MACE-MPA-0 (machine-learned potential) run on NaLaMn2O6 in P4/mmm (remark: not the ground state) finished: lowest optical phonon at the zone centre (negative if imaginary) = 63.14 cm⁻¹
DFT (LDA) run on Ba₂ZrTiO₆ in No. 99, +2% uniaxial strain along [100], other dimensions held finished: lowest optical phonon at the zone centre (negative if imaginary) = 86.34 cm⁻¹